First-principles data

An interstitial As atom (As_i) in antimonselite (antimony selenide) was studied in DD-RSH-CAM, where its shortest As–Se bond length, q = +3 equals 2.33 Å, its shortest As–Se bond length, q = +1 equals 2.38 Å, its shortest As–Se bond length, q = -1 equals 2.32 Å and its shortest As–Se bond length, q = -3 equals 2.47 Å.